AgInOCl2 (space group Pmmn) by r²SCAN+rVV10 => enthalpy of formation -1.27 eV per atom
Cu2NaSiO4 (space group No. 121) by r²SCAN => theoretical density 4.68 g/cm³, decomposition energy (negative if stable) 61 meV atom⁻¹, cohesive energy (E_coh) 4.87 eV per atom, electronic density of states at the Fermi level N(E_F) 0.31 per eV per atom
MnCoCu2S4 (space group No. 113) by r²SCAN => enthalpy of formation -0.54 eV per atom
Ni6SiSe2 (space group No. 107) by r²SCAN => theoretical density 7.77 g/cm³, decomposition energy (negative if stable) 51 meV atom⁻¹, cohesive energy (E_coh) 4.51 eV per atom, electronic density of states at the Fermi level N(E_F) 0.47 per eV per atom
Ni4FeLa (space group No. 65) by PBE => magnetic moment per atom 0.65 Bohr magnetons per atom
CdCN2 (cadmium cyanamide) (space group No. 166) by HSEsol => magnetic moment per atom 0.00 Bohr magnetons per atom
MnPbCs4Te4 (space group No. 23) by PBE => cell volume per atom 48.9 Å³/atom
ilmenite-type CaPbO3 (space group R-3) by PBE => enthalpy of formation -1.76 eV per atom